Simulation summary

Task: estimate the TM result for Zn4CuNiSe8 (F-43m) (remark: doubtful: it includes the strain energy of another functional's geometry).
Answer: enthalpy of mixing ΔH_mix from the F-43m end members Zn5NiSe8 and Cu5NiSe8 19.22 meV per atom

Task: estimate the WC result for zinc copper nickel selenide (Zn2Cu3NiSe8) (Imm2) (remark: doubtful: it includes the strain energy of another functional's geometry).
Answer: enthalpy of mixing ΔH_mix from the F-43m end members Zn5NiSe8 and Cu5NiSe8 4.520 meV per atom